DFT results

Crystal	Case	Theory	Remark	Near-Fermi-level density of states (DOS, window half-width ≈ 0.2 eV) [states/eV per atom]
Ca2Pd2Bi	(100)-oriented film, ~8 Å thick, indexed on the ordered crystal's axes, outermost Ca replaced by Mg	r2SCAN	doubtful	0.327